amorphous SiO2 film surface with an areal OH density of 4.1/nm², reaction O-H* + MoF6 → O-MoF5* + HF at a full inhibitor layer of ethanol (bound by EtOH + OH* → C2H5O* + H2O; 3.4 per nm²), supercell area 1.45 nm², p_gas = 10 Pa / transition-state theory on HSE06-D3(BJ)//r2SCAN+rVV10 (remark: not checked against measurements; one patch of a glass that a learned potential made; the slab has a lower form; with estimated vibrations) / log10 of the net rate per site in s⁻¹, ignoring competing reactions (250 °C): -13.6 / log10 of the net rate per site in s⁻¹, ignoring competing reactions (400 °C): -10.6 / log10 of the net rate per site in s⁻¹, ignoring competing reactions (550 °C): -8.7
clean Cu(111) surface, reaction [C6H3N3]H* + RuO4 → [C6H3N3]ORuO2(OH)* at a full inhibitor layer of benzotriazole (bound by benzotriazole → C6H4N3* + ½ H2; 4.7 per nm²), supercell area 1.48 nm², p_gas = 10 Pa / transition-state theory on rev-vdW-DF2//r2SCAN+rVV10 (remark: not checked against measurements; from a constrained structure, not a true saddle; the adsorbed precursor is ionized, so this holds only at about one per cell; with estimated vibrations) / log10 of the net rate per site in s⁻¹, ignoring competing reactions (150 °C): -1.6 / log10 of the net rate per site in s⁻¹, ignoring competing reactions (250 °C): -1.1 / log10 of the net rate per site in s⁻¹, ignoring competing reactions (350 °C): -1.0
clean Ru(0001) surface, reaction Hf(NMe2)4 → C8H23HfN4* + H* (by C-H scission; Hf(NMe2)4 = tetrakis(dimethylamido)hafnium) at a full inhibitor layer of CF3COOH (bound by CF3COOH → C2O2F3* + ½ H2; 6.3 per nm²), less one molecule per cell,, supercell area 1.57 nm², p_gas = 10 Pa / transition-state theory on r2SCAN+rVV10 (remark: not checked against measurements; assumes that the H is carried off; the adsorbed precursor is ionized, so this holds only at about one per cell; with estimated vibrations) / log10 of the net rate per site in s⁻¹, ignoring competing reactions (150 °C): -5.0 / log10 of the net rate per site in s⁻¹, ignoring competing reactions (250 °C): -5.3 / log10 of the net rate per site in s⁻¹, ignoring competing reactions (350 °C): -5.5
amorphous HfO2 slab with a surface OH density of 6.7 nm⁻² after a single ligand exchange between Ru(EtCp)2 and O-H* giving O-Ru(EtCp)* and HEtCp, reaction Ru(EtCp)* + H2 → RuH(EtCp)* + H* (with that H on an atom that held the fragment), supercell area 1.19 nm², p_gas = 10 Pa / transition-state theory on rev-vdW-DF2//r2SCAN+rVV10 (remark: not checked against measurements; one patch of a glass that a learned potential made; the adsorbed molecule has a nearly broken bond; the product can fall back, so it assumes a further step that takes 1 s; the reference surface relaxed to a lower form; with estimated vibrations) / log10 of the net rate per site in s⁻¹, ignoring competing reactions (150 °C): -19.1 / log10 of the net rate per site in s⁻¹, ignoring competing reactions (250 °C): -17.4 / log10 of the net rate per site in s⁻¹, ignoring competing reactions (350 °C): -16.3 / log10 of the net rate per site in s⁻¹, ignoring competing reactions (450 °C): -15.5
TiN(111), with a full layer of O in the places of the next N, and H on one O in three, reaction Mo(CO)6 → Mo(CO)5* + CO, 0.93 nm² cell, gas at 10 Pa / transition-state theory on r2SCAN+rVV10 (remark: this method missed its lab check on sticking probabilities; the saddle may be that of another motion) / log10 of the net rate per site in s⁻¹, ignoring competing reactions (150 °C): -10.1 / log10 of the net rate per site in s⁻¹, ignoring competing reactions (250 °C): -8.1 / log10 of the net rate per site in s⁻¹, ignoring competing reactions (350 °C): -6.8 / log10 of the net rate per site in s⁻¹, ignoring competing reactions (450 °C): -5.7
clean Mo(110) surface, reaction MoCp2H2 → C10H11Mo* + H* (by C-H scission; MoCp2H2 = bis(cyclopentadienyl)dihydridomolybdenum) at a full inhibitor layer of (dimethylamino)trimethylsilane (bound by SiMe3(NMe2) → SiC5H14N* + ½ H2; 2.0 per nm²), supercell area 1.54 nm², p_gas = 10 Pa / transition-state theory on r2SCAN+rVV10 (remark: not checked against measurements; from a constrained structure, not a true saddle; the inhibitors move aside, over an unknown barrier; the top may be a constrained point on the way into the layer; with estimated vibrations) / log10 of the net rate per site in s⁻¹, ignoring competing reactions (150 °C): -1.4 / log10 of the net rate per site in s⁻¹, ignoring competing reactions (250 °C): -1.4 / log10 of the net rate per site in s⁻¹, ignoring competing reactions (350 °C): -1.3
clean W(110) surface, reaction Hf(MeCp)2Me2 → HfC13H15* + H* + H* + CH3* (in which further bonds part too; Hf(MeCp)2Me2 = dimethylbis(methylcyclopentadienyl)hafnium), supercell area 1.13 nm², p_gas = 10 Pa / transition-state theory on optB88-vdW//r2SCAN+rVV10 (remark: r2SCAN+rVV10 missed its lab check on sticking probabilities; a higher saddle may lie on the way; crowded by its periodic images; other bonds change too; the adsorbed molecule has a nearly broken bond; with estimated vibrations) / log10 of the net rate per site in s⁻¹, ignoring competing reactions (150 °C): 4.1 / log10 of the net rate per site in s⁻¹, ignoring competing reactions (250 °C): 4.1 / log10 of the net rate per site in s⁻¹, ignoring competing reactions (350 °C): 4.0 / log10 of the net rate per site in s⁻¹, ignoring competing reactions (450 °C): 4.0
hydroxylated monoclinic ZrO2(-111) with 4.5 bridging OH nm⁻², reaction O-H* + Ru(tmm)(CO)3 → O-Ru(CO)3(tmm·H)* (Ru(tmm)(CO)3 = tricarbonyl(trimethylenemethane)ruthenium), supercell area 1.33 nm², p_gas = 10 Pa / transition-state theory on r2SCAN+rVV10 (remark: this method missed its lab check on sticking probabilities; a lower path may exist; the product can fall back, so it assumes a further step that takes 1 s; with estimated vibrations) / log10 of the net rate per site in s⁻¹, ignoring competing reactions (150 °C): -6.8 / log10 of the net rate per site in s⁻¹, ignoring competing reactions (250 °C): -8.1 / log10 of the net rate per site in s⁻¹, ignoring competing reactions (350 °C): -8.9 / log10 of the net rate per site in s⁻¹, ignoring competing reactions (450 °C): -9.6
amorphous Al2O3 film surface with an areal OH density of 7.2/nm², reaction [C4H4N]* + MoO2Cl2 → Cl* + [C4H4N]MoO2Cl at a full inhibitor layer of pyrrole (bound by pyrrole + OH* → C4H4N* + H2O; 2.7 per nm²), supercell area 1.11 nm², p_gas = 10 Pa / transition-state theory on r2SCAN+rVV10 (remark: not checked against measurements; one patch of a glass that a learned potential made; the slab has a lower form; with estimated vibrations) / log10 of the net rate per site in s⁻¹, ignoring competing reactions (250 °C): -3.9 / log10 of the net rate per site in s⁻¹, ignoring competing reactions (400 °C): -3.3 / log10 of the net rate per site in s⁻¹, ignoring competing reactions (550 °C): -2.9
amorphous Si3N4 with surface densities of 4.3 NH2 and 4.3 NH per nm², reaction N-H* + Hf(MeCp)2Me(OMe) → N-Hf(MeCp)2Me* + MeOH (Hf(MeCp)2Me(OMe) = methoxo(methyl)bis(methylcyclopentadienyl)hafnium) at a full inhibitor layer of acetylacetone (enol) (bound by Hacac + NH2* → C5H7O2* + NH3; 3.4 per nm²), supercell area 1.16 nm², p_gas = 10 Pa / transition-state theory on ωB97M-V//r2SCAN+rVV10 (remark: not checked against measurements; from a constrained structure, not a true saddle; its edge-sharing tetrahedra may be unusually reactive; one patch of a glass that a learned potential made; the final products' energy is unknown; the slab has a lower form; with estimated vibrations) / log10 of the net rate per site in s⁻¹, ignoring competing reactions (150 °C): -96.2 / log10 of the net rate per site in s⁻¹, ignoring competing reactions (250 °C): -78.8 / log10 of the net rate per site in s⁻¹, ignoring competing reactions (350 °C): -66.9
H-passivated Si(100)-2×1 with each dimer atom bonded to one H, reaction Si-H* + Ge2H6 → Si-GeH3* + GeH4, supercell area 1.18 nm², p_gas = 10 Pa / transition-state theory on optB88-vdW//r2SCAN+rVV10 (remark: r2SCAN+rVV10 missed its lab check on sticking probabilities; an upper limit; with estimated vibrations) / log10 of the net rate per site in s⁻¹, ignoring competing reactions (150 °C): -20.4 / log10 of the net rate per site in s⁻¹, ignoring competing reactions (250 °C): -16.4 / log10 of the net rate per site in s⁻¹, ignoring competing reactions (350 °C): -13.6 / log10 of the net rate per site in s⁻¹, ignoring competing reactions (450 °C): -11.5
Cu2O(100) with 5.6 bridging OH per nm² (a model of copper's native oxide), reaction Hacac → acac* + H* (by O-H scission; Hacac = acetylacetone (enol)), 1.43 nm² cell, gas at 10 Pa / transition-state theory on rev-vdW-DF2//r2SCAN+rVV10 (remark: this method missed its lab check on sticking probabilities; the product can fall back, so it assumes a further step that takes 1 s; with estimated vibrations) / log10 of the net rate per site in s⁻¹, ignoring competing reactions (150 °C): -5.6 / log10 of the net rate per site in s⁻¹, ignoring competing reactions (250 °C): -7.1 / log10 of the net rate per site in s⁻¹, ignoring competing reactions (350 °C): -8.1 / log10 of the net rate per site in s⁻¹, ignoring competing reactions (450 °C): -8.9